DFT results

Formula, System, Method, Remark, Result
reaction Ni(CH2CHCH2)(Cp)* → Ni(cyclo[CCHCHCHCH])(CH2CHCH2)* + H* on Al/Ni-terminated NiAl(110) precovered with 12.8 Al per nm², 0.94 nm² cell, RPBE//rev-vdW-DF2, "the surface itself rearranges; an adsorbate's ring lies on the surface, and has nearly left its metal; an adsorbed state may be short-lived; a lower path, on which other bonds change too, may exist", reverse Ea relative to isolated adsorbed products 2.16 eV
"indium gallium oxide (amorphous, 1 In per 5 Ga)", "O atom (bonded to 3 Ga at 1.82 to 1.92 Å), defect-free, quenched sample 7", r2SCAN with semicore states, such values missed their lab check; a learned potential made the glass, ¹⁷O quadrupole coupling constant (C_Q) 4.81 MHz
zincblende gallium(III) arsenide, "Ga-on-As antisite defect next to S incorporated on the As sublattice (Ga_As–S_As), charge 0, spin 1/2, about C1 symmetry, nucleus: S with 4 Ga at 2.43 to 2.52 Å, part of the defect, 4.06 Å from the atom with the most spin", r2SCAN on HSE06 geometries, sensitive to the k-mesh, ³³S nuclear quadrupole coupling constant 4.65 MHz; net unpaired spin inside the atomic Voronoi polyhedron 0.000 electrons
clean anatase TiO2(101), "C atom (bonded to 3 H and Al; C-Al 1.95 Å) of intact adsorbed AlMe2Cl, coverage 0.86 per nm²", r2SCAN+rVV10, -, minimum bond distance r_min(C–H) 1.09 angstrom; length of the longest carbon–hydrogen bond 1.10 angstrom; vertical offset Δz from the highest non-H atom of the pre-adsorption surface 2.9 angstrom
C-type yttria, "Bi incorporated on the Y sublattice (Bi_Y), on the Y site with 6 O neighbours at a mean 2.28 Å, net spin 0 μB at charge +2 and 1 μB at charge +1", r2SCAN, one charge is never the lowest (negative U); such values missed their lab check, emission bandwidth at 0 K for electron capture by a center of charge +2 0.66 eV
"indium gallium oxide (amorphous, 2 In per 1 Ga)", "O atom (bonded to 3 In and 1 Ga; 2.60 Å from the defect) at an O vacancy (charge 0; the missing O was bonded to 2 In and 1 Ga; nearest metals In at 1.9 Å, In at 2.1 Å, Ga at 2.2 Å, In at 3.6 Å and In at 3.6 Å)", r2SCAN, such values missed their lab check; a learned potential made the glass; it may ionize in a larger cell, ¹⁷O quadrupole coupling constant (C_Q) -3.34 MHz; electric-field-gradient (EFG) asymmetry η 0.53
bare Ir(111), "band of the symmetric C-H stretch of CH3 bonded to C (the higher in wavenumber of 2 such; one mode per cell) at the reacting site after the step ZnEt2 → ZnEt* + Et*, 1.0 nm² cell", rev-vdW-DF2, the product may have lower forms, mean internuclear distance r of the bonds taking part in the stretch 1.105 angstrom
Ga2O3 (amorphous), "O atom (bonded to 3 Ga at 1.85 to 1.92 Å), defect-free, quenched sample 5", LAK on r2SCAN geometries, such values missed their lab check; a learned potential made the glass, ¹⁷O quadrupole coupling constant (C_Q) 5.39 MHz
amorphous 2:1:1 indium-gallium-zinc oxide, "Zn atom (bonded to 4 O; 2.69 Å from the defect) at an O vacancy holding one H (charge -1; as H on metal; the missing O was bonded to 2 In and 1 Ga; nearest metals In at 2.0 Å, In at 2.1 Å, Ga at 2.1 Å, Zn at 2.7 Å and Zn at 3.2 Å)", r2SCAN, "such values missed their lab check; a learned potential made the glass; it may ionize in a larger cell; metals trap two of the electrons, and in HSE06 such forms are almost never as stable as charge +1", C_Q(⁶⁷Zn) -22.3 MHz; electric-field-gradient (EFG) asymmetry η 0.74
α-cristobalite SiO2(101) with 4.9 single silanols per nm², "O atom (in a molecule with no bond to the surface; bonded to B and C; accepting an H bond from O; one of 3 alike) of intact adsorbed B(OEt)3, coverage 0.61 per nm²", HSE06 ΔSCF on r2SCAN+rVV10 geometries, not checked against measurements, core-level O 1s binding-energy shift (relative to O bonded to B and C in gaseous B(OEt)3) 0.87 eV
homogeneous gas-phase protolytic reaction between Rh(NH2)F5 and NH3 producing Rh(NH2)2F4 and HF, -, PW6B95-D3(BJ)//ωB97X-D3(BJ), the same calculation in ωB97M-V missed its lab check on transition metals' reaction enthalpies; spin-contaminated, molar reaction enthalpy ΔrH at T = 298 K -133.4 kJ mol⁻¹
gas-phase insertion reaction of GeH2 with SnCl2 giving Sn(GeH2Cl)Cl, -, ωB97M-V//ωB97X-D3(BJ), the bond is only partly broken in the product, "molar reaction enthalpy ΔrH at T = 298 K -133.0 kJ mol⁻¹; ΔG_rxn (100 °C, 1 bar) -76.8 kJ mol⁻¹; ΔG_rxn (200 °C, 1 bar) -61.4 kJ mol⁻¹; ΔG_rxn (300 °C, 1 bar) -46.2 kJ mol⁻¹; ΔG_rxn (400 °C, 1 bar) -31.0 kJ mol⁻¹"
"B diffusion along the coincident-site Rh(111)/TaN(0001) heterointerface (Ta-terminated, WC-type TaN)", "matched at 16:13 surface cells, rotated by 13.9°, TaN strained by 1.5% and 1.5%", r2SCAN, this method missed its lab check; an idealized interface, energy of substitutional B relative to the lowest-energy B configuration there 0.90 eV; excess energy of B on an interstitial site over the most favorable B configuration there 0.00 eV
the gas-phase dissociation Mg(EtCp)F⁻ → MgF + EtCp⁻, -, ωB97M-V//ωB97X-D3(BJ), not checked against measurements, reaction energy for dissociation at 0 K 1.93 eV
clean monoclinic HfO2(001) slab, "surface O atom (bonded to 2 Hf, and to Hf of the adsorbate; 0.1 Å above the adsorbate-free surface's top heavy atom; one of 2 alike) beside intact adsorbed HfCp(NMe2)3, coverage 0.95 per nm²", HSE06 ΔSCF on r2SCAN+rVV10 geometries, "its lab check passed, but had no case like this; the surface is metastable, as it has a lower form; partly dissociated, with a bond stretched by over 18%; a bond of the surface opens", "O 1s core-level binding energy (CLBE, from the surface's pre-adsorption vacuum level, aligned to one measured peak) 535.12 eV; O 1s BE shift from the substrate signal -0.93 eV"
zincblende indium(III) phosphide, "N incorporated on the P sublattice next to a P monovacancy (N_P–V_P), charge -1, C1 symmetry, local vibrational mode: the highest of 3", RPBE at r2SCAN's lattice, -, "harmonic mode frequency ω (64-site supercell, Brillouin zone sampled at one point) 460 cm-1"